Calculated properties

r2SCAN + harmonic transition-state theory predicts that an O vacancy near the interface of nitrided SiO2 on the polar faces of 4H-SiC (2.1 Å into the amorphous SiO2 from interface 1, the Si face, (0001), of 4H-SiC against nitrided SiO2, total charge 0, reaction: Si-Si + H2O → Si-OH + H-Si) (remark: one path at one site in one model; only H's modes are counted, with one too many at the saddle; no tunnelling; not checked against measurements) has a deuterium kinetic isotope effect (kH/kD) on the forward rate constant at 125 °C of 2.1, a deuterium kinetic isotope effect (kH/kD) on the forward rate constant at 400 °C of 1.5, a H/D KIE for the reverse step at 125 °C of 1.2 and a H/D KIE for the reverse step at 400 °C of 1.1.
r2SCAN+rVV10 on rev-vdW-DF2 geometries predicts that an ordered monolayer of C6H6O (R-OH → RO* + H*, R = phenyl, H* on a surface anion) on clean rutile SnO₂ (110) surface (surface density 4.66 molecules per nm², 2 in each cell) (remark: this kind of calculation missed its lab check; sensitive to the slab's thickness; such changes were mostly too negative; may be far off, as the layer closes the slab's gap) has a work function change upon coating (vacuum level shift, no band bending) of -2.28 eV.
PBEsol ΔSCF on r2SCAN+rVV10 geometries gives a C atom (bonded to O and Mo, and to Ti of the surface) of intact adsorbed Mo(CO)6 on pristine (001) facet of C54-type TiSi₂ (at a coverage of 0.64/nm²) (remark: not checked against measurements; the thin slab distorts; the surface is metastable, as it has a lower form; at best metastable, as a reacted form is lower) a C 1s core-level shift (work function of the adsorbate-free surface added) with respect to C bound to O and Mo in gaseous molybdenum hexacarbonyl of -3.88 eV.
r2SCAN on HSE06 geometries gives interstitial Cr in diamond-cubic Ge (space group Fd-3m) (at the measured lattice, charge +1, spin 5/2, about Td symmetry, nucleus: Cr with 10 Ge at 2.57 to 2.86 Å, part of the defect and with the most spin) (remark: transition-metal guests' couplings missed their lab check; the orbital term is left out, and may be large; in a test radical the isotropic part was over 25% off the all-electron value) an isotropic ⁵³Cr hyperfine coupling constant of 9.29 MHz and an anisotropic hyperfine constant b of ⁵³Cr (A∥ = a + 2b) of 0.00 MHz.
r2SCAN+rVV10 gives the band of the symmetric C-H stretch of CH3 bonded to C (the lower in wavenumber of 2 such; one mode per cell) at the reacting site before the step ZnEt* → Zn* + Et* (earlier: ZnEt2 dissociates at its bond to Et) on bare Ir(111) (1.0 nm² cell) a ⟨d⟩ of the stretching bonds of 1.099 Å.
r2SCAN-D4//ωB97X-D3(BJ) gives the gas-phase ion-pair formation e⁻ + BMe3(NHMe2) → BMe2(NHMe2)⁺ + CH3⁻ + e⁻ (remark: not checked against measurements) a reaction threshold energy from thermochemistry at 0 K of 8.22 eV.
r2SCAN molecular dynamics gives the recoil ejection of HfF from the surface of hydroxylated monoclinic HfO2(-111), with 2.3 terminal OH and 2.3 bridging OH per nm², then modified (OH replaced by F: 3.1 per nm²) (kick along the outward normal to the group HfF as a whole, which has 5 Hf-O and 1 Hf-F bonds to the surface and whose Hf lies 1.85 Å below the highest atom, 1.31 nm² cell at 0 K) (remark: not checked against measurements) an estimated residual outward kinetic energy of HfF₂O after escape, for a recoil energy of 24.96 eV of 4.14 eV and an estimated residual outward kinetic energy of HfF₂O after escape, for a recoil energy of 29.09 eV of 8.52 eV.
HSE06 gives an OH-treated Ga dangling bond (N3 back-bonded) near the SiO₂/Al₀.₂₅Ga₀.₇₅N interface on the polar faces (interface 1: metal-face Al₀.₂₅Ga₀.₇₅N(0001)/SiO₂, 0.6 Å into Al₀.₂₅Ga₀.₇₅N) (remark: one site in one model; shallow levels aren't counted; a lower structure may be missing; the passivant also bonds to other atoms) a lowest-energy charge state with the Fermi level at the Al₀.₂₅Ga₀.₇₅N valence band edge of 2 e and a stable charge state at the CBM of Al₀.₂₅Ga₀.₇₅N of 0.00 e.
r2SCAN molecular dynamics predicts that a primary knock-on aluminum atom in Al₂O₃ (corundum structure, bonded to 6 O, 190-atom cell at 0 K) (remark: this method missed its lab check in oxides) has a mean threshold displacement energy for any lasting damage, over 6 random directions of 51.2 eV, a minimum Ed over 12 tried directions, any surviving damage of 15.0 eV, an average threshold displacement energy for a Frenkel pair (not necessarily of the PKA), 6 randomly chosen directions of 51.2 eV and a lowest threshold displacement energy for a Frenkel pair, not necessarily of the struck atom, of 12 directions tried of 16.4 eV.
r2SCAN+rVV10//rev-vdW-DF2 gives adsorbed Co(CO)₄ on CoAl(110) (mixed Al/Co termination, 17.6 Co/nm² preadsorbed) (in-plane cell area 0.91 nm²) (remark: the same calculation in rev-vdW-DF2 missed its lab check on clean surfaces; the energy of spin polarization is rev-vdW-DF2's; an adsorbed state may be short-lived; it may split as it lands; the slab's lower magnetic state isn't used) a ΔE_ads (negative for stable adsorption) of -5.22 eV.
r²SCAN gives an O atom (bonded to 1 In and 2 Ga; 2.78 Å from the defect) at an O vacancy (charge +2; the missing O was bonded to 3 Ga; nearest metals Ga at 2.2 Å, Ga at 2.5 Å, Ga at 2.6 Å, Ga at 2.8 Å and Ga at 3.1 Å) in amorphous In-Ga oxide (In:Ga = 2:1) (remark: not checked against measurements; a learned potential made the glass; the structure isn't a minimum in HSE06; without the cell's charged background, about 0.2 eV higher per unit of positive charge; with the core hole its sign may differ) a ΔEB(O 1s, initial state) with respect to the pristine-film O average of -0.05 eV and an initial-state contribution to the O 1s binding energy shift, referenced to the same atom with no defect present of 0.53 eV.
HSE06 on r2SCAN geometries gives an O atom (bonded to 2 In and 2 Zn; 2.65 Å from the defect) at an O vacancy holding two H (charge 0; as two H on metals; the missing O was bonded to 2 In, 1 Ga and 1 Zn; nearest metals Zn at 2.1 Å, Ga at 2.1 Å, In at 2.2 Å, In at 2.3 Å and In at 3.4 Å) in amorphous In-Ga-Zn oxide (In:Ga:Zn = 5:1:3) (remark: such values missed their lab check; a learned potential made the glass) a ¹⁷O quadrupolar coupling constant C_Q of 2.33 MHz.
rev-vdW-DF2 predicts that the band of the antisymmetric C-H stretch of CH3 bonded to C (6 modes per cell) at the reacting site before the step O-SiH2(NHtBu)* + H2O → O-SiH2(OH)* + tBuNH2 (earlier: SiH2(NHtBu)2 binds at O-H and loses NHtBu as tBuNH2) on amorphous InGaZnO₄ with 6.9 OH/nm² (in-plane cell area of 1.2 nm²) (remark: one small patch, and a learned potential made the glass) has a ⟨d⟩ of the stretching bonds of 1.103 Å.
ωB97M-V//r2SCAN+rVV10 gives SiH2(NEt2)2 adsorbed on fluorinated β-Ga2O3(010), with 2.9 terminal F and 8.7 bridging F per nm² (coverage 0.49 per nm², intact) (remark: not checked against measurements; the surface is metastable, as it has a lower form) a binding energy to the surface (negative if bound) of -2.39 eV.
G0W0@ωB97X-D3(BJ)//ωB97X-D3(BJ) predicts that gaseous CoCp(CO)(PH3) (name: carbonyl(cyclopentadienyl)(phosphine)cobalt) (remark: not checked against measurements) has an IE of occupied level 19, numbered from the top with degenerate levels merged of 27.0 eV and an IE of occupied level 20, numbered from the top with degenerate levels merged of 33.6 eV.
rev-vdW-DF2 predicts that solid Al(C9H15O2)3 (C9H15O2 has SMILES CCCCC(C(C)=O)=C(C)[O-]) (molecular crystal, space group P-1, 2 formula units per primitive cell, hypothetical packing copied from the Co analogue) has a ρ_calc of 1.228 g cm⁻³.
r²SCAN gives an In atom (bonded to 5 O; 3.03 Å from the defect) at an O vacancy holding two H (charge +2; as one H on metal and a hydroxyl; the missing O was bonded to 3 In and 1 Zn; nearest metals In at 2.1 Å, In at 2.1 Å, Zn at 2.5 Å, In at 2.6 Å and Zn at 3.2 Å) in amorphous In-Ga-Zn-O (In:Ga:Zn = 2:1:3) (remark: such values missed their lab check, which had only other elements; a learned potential made the glass; the sign means little, as η is near 1) a ¹¹⁵In NQCC (C_Q) of -173 MHz and a ηQ of 0.94.
HSE06 at r2SCAN's lattice gives the complex formed by the N self-interstitial and Al-site Zr in AlN (charge -2, Cs symmetry, local vibrational mode: the highest of 3) an ω_harm (72-site cell, 1 k-point) of 1073 cm-1.
spin-polarized r2SCAN+rVV10 on geometries relaxed without spin predicts that an MFM capacitor at V = 0 (film: Pca21 Hf₀.₅Zr₀.₅O₂ (001), both electrodes: TiN (111) with Ti termination) (monodomain ordered-alloy film 8 cation layers thick, rock-salt TiN strained into registry with it, atomically sharp interfaces, cubic fluorite taken as zero polarization, N added to the top interface at 1/2 per outermost cation, Pup state (toward the top electrode)) (remark: the same calculation in HSE06 missed its lab check; a band edge is near the Fermi level in r2SCAN+rVV10, so carriers may spill into the film; electrons in the film probably pin an interface's barrier) has a conduction-band offset from the electrode Fermi level (P toward the interface) of 0.27 eV.
RPBE//rev-vdW-DF2 gives the reaction Rh(EtCp)(chd)* + O* → Rh(chd)* + cyclo[C(CH2CH3)(O)CHCHCHCH]* on Rh(211) precovered with 7.9 O per nm² (1.78 nm² cell, chd: 1,3-cyclohexadiene) (remark: the surface itself rearranges; the layer rearranges into a higher form than its reference, and a lower one may exist; DFT didn't follow the whole path; the clean surface's cell may differ in width; the clean surface's value is doubtful; it binds differently on the clean surface) a ΔETS relative to the clean surface (gas-phase reference for both) of 2.65 eV.
optB88-vdW//rev-vdW-DF2 predicts that the reaction NiH(tmeda)Cl* → Ni(tmeda)Cl* + H* on Al-terminated NiAl(100) (tmeda: tetramethylethylenediamine) (remark: this method puts whole depositions too far uphill) has an energy change of the surface reaction, each species adsorbed on its own of 0.07 eV.
rev-vdW-DF2 on r2SCAN+rVV10 geometries predicts that the reaction Si-F + H2S → Si-SH + HF of one molecule with one Si-F bond in amorphous Si₃₆F₈O₆₈ representing fluorosilicate glass (SiOF) with 7 at.% F (lowest-lying among such bonds considered) (remark: the same calculation in r2SCAN+rVV10 missed its lab check on reaction energies; the glass is a bond-switching model) has an energy of reaction (referenced to the free gas and pristine glass, with the byproduct desorbed to the gas phase, negative when favorable) of 0.66 eV.
PBEsol gives Ge randomly substituted for Ta in cubic Ta (space group Im3̄m, No. 229) (concentration of 3.0 per 100 host sites) a ρ_calc of 16.9 g cm⁻³ and a volume change relative to the perfect crystal with the same number of lattice sites (uncertainty at least 0.5 percentage points) of -0.4 %.
RPBE ΔSCF on r2SCAN+rVV10 geometries gives an Al atom (bonded to C and 2 Cl, and to N of the surface) of intact adsorbed AlMeCl2 on bare TiN (100) substrate (at a coverage of 0.86/nm²) (remark: not checked against measurements) a core-level Al 2p3/2 binding-energy shift (relative to Al bonded to C and 2 Cl in gaseous AlMeCl2, after adding the adsorbate-free surface's work function) of -4.14 eV.
HSE06 predicts that an O vacancy with added H near the interface of amorphous HfO2 on amorphous SiO2 (5.5 Å into the amorphous SiO2 from interface 1) (remark: one site in one model; a metastable level; the passivant doesn't stay bonded at the defect; its depth differs with its charge; this method missed its lab check) has a defect level (0/-1) above EV of a-HfO₂ of 2.93 eV.
r²SCAN predicts that Mg-site Re in orthorhombic ordered Mg₀.₅Zn₀.₅O (space group Pmc2₁, No. 26) (atomically ordered alloy) has a nearest-neighbour Re–O distance, charge state +3 of 1.86 Å, a displacement of Re from the lattice site in charge state +3 of 0.34 Å, a nearest-neighbour Re–O distance, charge state 0 of 1.87 Å and a displacement of Re from the lattice site in charge state 0 of 0.45 Å.
LC-ωPBE-D3(BJ)/SMD//B3LYP-D4 predicts that the aqueous cleavage of the Si-Ge bond of SiH(GeH3)2-GeH3 (a cluster model of SiGe) by water (helped by NH3) (3 further explicit waters, etchant at 1 mol/L, direct path with no adduct) (remark: this method missed its lab check; ωB97M-V's barriers for Ge and SiGe are far above those from measured etch rates) has a Gibbs free energy of activation ΔG‡ at 25 °C for the greatest climb from the reactants or any previously reached minimum of 83.2 kJ/mol and a per-bond log10 TST rate (rate in s⁻¹) for 1 M etchant at T = 25 °C of -1.8.
HSE06 on r2SCAN geometries gives a Ga atom (neighbours O at 1.82, 1.84, 1.88 and 2.00 Å; nearest metal Ga at 3.01 Å; 4.82 Å from the defect) at an O vacancy (charge +1; the missing O was bonded to 1 In and 2 Ga; nearest metals Ga at 1.8 Å, In at 2.0 Å, Ga at 2.2 Å, Zn at 3.0 Å and In at 3.2 Å) in amorphous In-Ga-Zn oxide (In:Ga:Zn = 2:3:1) (remark: a learned potential made the glass; this form is never the stable one in HSE06) a site-projected s spin magnetisation (PAW sphere) of 0.003 electrons, a p component of the local spin magnetization in the PAW sphere of 0.003 electrons and a spin-up minus spin-down d occupation in the atom's PAW sphere of 0.001 electrons.
r2SCAN on HSE06 geometries predicts that the complex formed by Zr-site Y and Hf-site Y in ordered Hf₀.₅Zr₀.₅O₂ (space group Pc, No. 7) (polar orthorhombic phase, Hf and Zr in alternate (001) planes, charge -1, spin 1/2, about C1 symmetry, nucleus: O with 1 Hf at 2.06 Å, 1 Zr at 2.11 Å and 2 Y at 2.20 to 2.98 Å, 2.66 Å from the atom with the most spin) (remark: this charge is never the stable one) has an e²qQ/h for ¹⁷O of 1.65 MHz and a Voronoi spin population of the atom of 0.075 electrons.
PBEsol on r2SCAN geometries predicts that Mo-site Y in tetragonal Mo₂N (space group I4₁/amd, No. 141) (remark: not checked against measurements; the host's order may not be its lowest; the perfect host can distort, which makes this less sure; may not be converged with the cell's size) has a solution energy of Y relative to bulk Y and bulk Mo of -1.02 eV.
ωB97X-D3(BJ) gives gaseous RuOBrF3 an electric dipole moment of 2.28 D.
r2SCAN+rVV10 predicts that the reaction F(g) → F(surface) on initially clean Nb(110) after adsorption of 1.1 F atoms per nm² (surface area of 0.92 nm² per cell) (remark: this method missed its lab check) has a mean reaction energy between zero coverage and this coverage of -5.93 eV.